{"compound": "MnSbS2Br", "space_group": "C2/m", "system": "-1% biaxial strain in the (001) plane", "method": "PBEsol", "magnetic moment per atom [μB/atom]": 1.00}
{"compound": "rhombohedral CeGaO₃", "space_group": "R-3c", "method": "r²SCAN", "enthalpy of formation [eV per atom]": -2.95}
{"compound": "CoPtCuAl5", "space_group": "P4mm", "method": "LDA", "remark": "doubtful: it includes the strain energy of another functional's geometry", "enthalpy of formation [eV per atom]": -0.45}
{"compound": "triclinic C₄H₁₂I₄N₂", "space_group": "P-1", "method": "HLE17", "calculated bandgap energy [eV]": 2.07}
{"compound": "monoclinic CuAl₂S₃I", "space_group": "Cm", "method": "r²SCAN", "average volume per atom [A^3/atom]": 22.4}
{"compound": "Xe", "space_group": "P63/mmc", "system": "at 1.5 GPa", "method": "rVV10", "calculated bandgap energy [eV]": 5.89, "experiment": "Xe (solid) at ambient pressure: band gap = 9.3 eV (at normal density)"}
{"compound": "monoclinic In₃GaPAs₃", "space_group": "Cm", "method": "HSEsol", "calculated bandgap energy [eV]": 0.54}
{"compound": "monoclinic Mn₃FePb₂F₁₂", "space_group": "C2", "method": "PBEsol", "maximum atom-resolved spin moment [μB]": 4.336}